Calculated properties

Formula  Space group  Theory  Total magnetic moment per atom [Bohr magnetons per atom]
trigonal Na5AgTe3  P3m1  r2SCAN+rVV10  0.0
tetragonal AuAlTe2  I-42d  r²SCAN  0.0
TeS2  C2  r²SCAN  0.0
triclinic HgC2N3  P-1  optB86b-vdW  0.0
rhombohedral Ca3Mg3Te2O12  R3  r²SCAN  0.0
HgSn2S5  P21/m  r2SCAN+rVV10  0.0
orthorhombic Tl2MoO4  Fddd  r²SCAN  0.0
cubic Ba3SbCl3  Pm-3m  r2SCAN+rVV10  0.0
tetragonal Mo2ReAlB2  I-4m2  r²SCAN  0.0
TaNbN2Br2  Pmm2  r2SCAN+rVV10  0.0
tetragonal TiNb2C  I4/mmm  PBE  0.0
triclinic AlSbI5  P-1  r2SCAN+D4  0.0
trigonal ordered In0.25Ga0.75Se0.75S0.25  P3m1  vdW-DF-cx  0.0
monoclinic AsSCl  P2_1/c  rev-vdW-DF2  0.0
Li2CuSb  F-43m  r2SCAN+rVV10  0.0
tetragonal KNa4H4F  I4/m  r2SCAN+rVV10  0.0
cubic Li2AgSn  F-43m  r²SCAN  0.0
cubic ZrCuBi  F-43m  PBE  0.0
orthorhombic Sr2Pt10H  Cmmm  r2SCAN+rVV10  0.0
cubic LuYAu2  Fm-3m  r²SCAN  0.0
ZnHf2N3  R3m  PBEsol  0.0
hexagonal Ru2BH  P6_3/mmc  PBEsol  0.0
tetragonal CaO2  I4/mmm  HSE06  0.0
monoclinic Tl4SnS4  P2_1/c  r2SCAN+rVV10  0.0
tetragonal Sr2InGe2  P4/mbm  PBEsol  0.0
orthorhombic Rb2Sn2S5  Cmcm  r2SCAN+rVV10  0.0
epsilon-FeO(OH)  Pmn2_1  r2SCAN+rVV10  0.0
monoclinic NbSeCl3  P2/c  r2SCAN+D4  0.0
orthorhombic SrNiGe2  Cmcm  r2SCAN+rVV10  0.0
CO2  Pa-3  r²SCAN  0.0
ThCo2B2C  I4/mmm  r²SCAN  0.0
tetragonal NaMn2AuP2  I4mm  HSE06  0.0